DFT results

Formula & Space group & System & Theory & Calculated bandgap energy [eV] \\
\hline
calcium zinc phosphide CaZn$_2$P$_2$ & P$\bar{3}$m1, #164 & +4.5% uniaxial strain along [11-20] & HSE06 & 1.02 \\
Mg2ZnO3 & Immm & - & HSE06 & 4.73 \\